Calculations on Cs$_2$Li$_3$GaO$_4$ (space group Ibam, orthorhombic) with DFT-r2SCAN yield an average volume per atom of 14.9 A^3/atom.

With DFT-r2SCAN, we obtain for LiPd$_2$Sn(2 2 1) (space group Fm$\bar{3}$m, cubic) a surface energy γ of 1.02 J/m².

With DFT-r2SCAN, we obtain for Ho$_2$Pd$_3$Al$_9$ (space group Cmcm, orthorhombic) an average volume per atom of 16.8 A^3/atom.

With DFT-r2SCAN, we obtain for DyPdCd$_2$(1 7 0) (space group Cmcm, orthorhombic) a surface energy γ of 1.14 J/m².

With DFT-HSE06, we obtain for Ga2Se5 (space group C2) a calculated energy gap of 2.09 eV.

With DFT-r2SCAN, we obtain for wurtzite CoO (space group P6$_3$mc, hexagonal) a density of 5.40 g/cm³ and a cohesion energy of 4.89 eV/atom. Experimentally, CoO (Fm-3m) has a cohesive energy of 911.8 kJ/mol (standard enthalpy of atomisation at 298 K). Experimentally, CoO (cubic, Fm-3m) has a density of 6.43 g/cm³.

Calculations on ordered V$_3$Ge$_{0.5}$Si$_{0.5}$ (space group Pm$\bar{3}$, cubic) (NSP calculation) with DFT-r2SCAN yield a bulk elastic modulus of 203 GPa.

With DFT-HSE06, we obtain for Cd2OTe (space group I-42d) a calculated minimum direct band gap of 0.61 eV.

With DFT-r2SCAN, we obtain for the (010) surface of Ta11Al4 (space group P2/m) a surface energy γ of 2.51 J/m².

Calculations on ZnIn$_2$SnP$_4$ (space group I$\bar{4}$, tetragonal) with r²SCAN+rVV10 yield a density of 4.67 g/cm³ and a cohesion energy of 3.38 eV/atom.

Calculations on Mg$_{32}$Rh$_{31}$Si$_{32}$P (space group Cm, monoclinic) with DFT-r2SCAN yield an average volume per atom of 15.4 A^3/atom.

With G0W0@r²SCAN, we obtain for Zr$_2$ON$_2$ (space group C2/m, monoclinic) (start: r²SCAN) a minimum direct G0W0 band gap (r2SCAN starting point) of 3.19 eV and a smallest vertical gap minus band gap by single-shot GW on r2SCAN orbitals of 0.28 eV.